DFT results

multilayer MoSe₂ with 6 layers in AbA–BcB–AbA–BcB–AbA–BcB registry, site letters run upward through the stack, cations lowercase and anions uppercase by r2SCAN+rVV10 (remark: not checked against measurements) → contribution of layer 6 from the bottom to the valence band maximum 3 %, conduction-band minimum (CBM) located 0.56 of the way from Γ to K, measured from the upper-surface vacuum level -4.166 eV, CBM weight on layer 1 from the bottom 6 %, CBM weight on layer 2 from the bottom 15 %, CBM weight on layer 3 from the bottom 30 %, CBM weight on layer 4 from the bottom 24 %
an 8-layer stack of BN in Ab Bc Ca Ab Bc Ca Ab Bc stacking, sites lettered from the bottom, anions in capitals by r2SCAN+rVV10 (remark: not checked against measurements) → contribution of layer 6 from the bottom to the valence band maximum 0.00 %, contribution of layer 7 from the bottom to the valence band maximum 0.00 %, contribution of layer 8 from the bottom to the valence band maximum 0.00 %, E_CBM at M w.r.t. the vacuum above the top surface -1.074 eV, CBM weight on layer 1 from the bottom 0.00 %, CBM weight on layer 2 from the bottom 0.00 %